We ran PBE on CrFeAs2 (P-3m1) (+1% biaxial strain in the (0001) plane) and found that its cell volume per atom is 15.2 A^3/atom.